First-principles data

formula; space group; system; method; remark; result
CoPt₂Ni₃ intermetallic; Cm, monoclinic; (010) face, 6.6 Å film; r²SCAN+rVV10; doubtful; spin polarisation near the Fermi level -60.49 %
BaCa₂Mg₉ intermetallic; R3̄m, rhombohedral; Ti on the Ca site, 16.7% Ti; PBEsol; -; spin polarisation near the Fermi level 5.85 %
Yb₂CoNi₃Si₄ (ytterbium cobalt nickel silicide); C222, orthorhombic; -; PBEsol; -; "spin polarisation near the Fermi level 1.49 %; max. atomic spin moment m_s 0.368 μB; mixing energy relative to YbNi₂Si₂ and YbCo₂Si₂ in the I4/mmm structure 9.499 meV/atom"
NaTiS2; -; (11-20) film, about 10 Å thick, with Li for the outermost Na; r2SCAN; doubtful; spin polarisation near the Fermi level 9.71 %
Ni₂As (nickel arsenide); Fm3̄m, cubic; Fe on the Ni site, 1 in 16; LDA; doubtful; "spin polarisation near the Fermi level 1.45 %; total magnetization of the cell 1.187 μB"
TaVPd6; P4/mmm; Hf substituting for Ta, 1 in 4; HSE06; doubtful: the average over energy may be far from the value at the Fermi level itself, and can even change the other way; spin polarisation near the Fermi level 46.09 %
L21 Co₂MnSi; -; -; r²SCAN+rVV10; doubtful: the average over energy may be far from the value at the Fermi level itself, and can even change the other way; spin polarisation near the Fermi level 86.84 %
Al₂PtCo₂IrTi₂; P4̄m2, tetragonal; -; PBEsol; -; "spin polarisation near the Fermi level 15.32 %; max. atomic spin moment m_s 1.078 μB"
Cr₂Se₃ (chromium selenide); P3̄1c, trigonal; Ni on the Cr site (site 2 of 3), 1 in 16; optB86b-vdW; doubtful: the average over energy may be far from the value at the Fermi level itself, and can even change the other way; spin polarisation near the Fermi level 67.16 %
CrRu₅Si₄ (chromium ruthenium silicide); P4/mmm, tetragonal; (101) face, 8.5 Å film; LDA; "not the ground state; doubtful"; spin polarisation near the Fermi level 16.31 %
Ni₅Pt₃Pd₆Al₂ intermetallic; C2, monoclinic; -; GAM; -; "spin polarisation near the Fermi level -51.97 %; max. atomic spin moment m_s 0.772 μB"
Ti₂ZrMoSe₈ (titanium zirconium molybdenum selenide); C2/m, monoclinic; -; r2SCAN; doubtful: differences from other cells or methods may come from unequal k-meshes, smearings or other settings; spin polarisation near the Fermi level 49.83 %
4H-RuBaO₃; -; Fe on the Ru site, 1 in 8; r2SCAN; -; "spin polarisation near the Fermi level -15.53 %; total magnetization of the cell 6.278 μB; max. atomic spin moment m_s 3.790 μB"
Mg₄MnPd₅ intermetallic; P4/mmm, tetragonal; (110) face, 6.4 Å film; r²SCAN+rVV10; not the ground state; "spin polarisation near the Fermi level -7.01 %; max. atomic spin moment m_s 4.388 μB"
Ba₂TmNbO₆ (barium thulium niobium oxide); Fm3̄m, cubic; -; r2SCAN; -; "spin polarisation near the Fermi level -100 %; max. atomic spin moment m_s 1.885 μB"
MnRuFeAl; R3m; neutral Fe-on-Mn antisite, 32-atom cell; PBEsol; -; "spin polarisation near the Fermi level -1.36 %; total magnetization of the cell 1.211 μB; max. atomic spin moment m_s 2.475 μB"